First-principles data

| Compound | Space group | System | Theory | Average volume per atom [Å³/atom] |
|---|---|---|---|---|
| ordered W<sub>0.5</sub>Mo<sub>0.5</sub>N | No. 156 | biaxial ε<sub>∥</sub> = +1.5%, (0001) plane | DFT-LDA | 10 |
| SrBaTi<sub>2</sub>O<sub>6</sub> | No. 123 | - | GGA-PBE | 13 |